DFT results

At the HSE06 level, a Mn_Zr center in monoclinic zirconium dioxide (charge 0, spin 3/2, about C1 symmetry, nucleus: Zr with 7 O at 2.06 to 2.28 Å, 3.3 Å from the atom with the most spin) (remark: hardly checked against measurements for such a metal; the isotropic part is numerically unsure by about 3 MHz; the isotropic part lacks core polarization) shows an isotropic hyperfine parameter a for zirconium-91 of -3.36 MHz.